Calculated properties

| compound | symmetry | system | method | remark | ionization potential [eV] |
|---|---|---|---|---|---|
| Mo4Se7S | R3m | 2D slab, 2 layers | r2SCAN+rVV10 | doubtful | 5.30 |
| Al5PSb4(100) slab | I-4 | 4.7 Å film | HSE | - | 4.31 |
| Li3Tl2Br5(010) slab | C2/m | 6.3 Å film | r²SCAN | - | 6.35 |
| BaCa3Ge2(010) slab | Pmc21 | 9.0 Å film | HISS+SOC | - | 2.88 |
| ZrTiS4 | P2/m | sheet, 2 layers | rev-vdW-DF2 | - | 6.23 |
| CuIn2AsSe2(100) slab | I-4m2 | 4.2 Å film | DFT-LDA | - | 5.03 |
| cesium tetrafluoroarsenate(III) (CsAsF4) | C2 | (100) surface, 7.6 Å film | GGA-PBEsol | - | 6.90 |
| MgSbSe2Br | - | thin film exposing the (110) face, about 11 Å thick (on the ordered crystal's own axes) | HSE | - | 6.22 |
| Rb2MgHF3 | - | thin film exposing the (100) face, about 10 Å thick ({100} on the underlying tetragonal axes), with Cs for the outermost Rb | HSE | - | 4.89 |
| Rb2TeSe2(110) slab | Cmc21 | 12.7 Å film | MS0 | - | 4.15 |
| neptunium triiodide (NpI3) | Cmcm | 2D slab, 3 layers | rVV10+SOC | - | 4.87 |
| holmium oxyfluoride (HoOF) | R-3m | (0001) surface, 6.3 Å film | r²SCAN | - | 6.09 |